Calculated properties

Formula  Symmetry  Method  Cell parameter a [Å]  Lattice parameter c [Å]  ρ [g/cc]  Average nearest-neighbor distance ⟨d_NN⟩ [Å]
hexagonal GaMgSc  #194  DFT-r2SCAN  4.755  5.877  4.011  2.810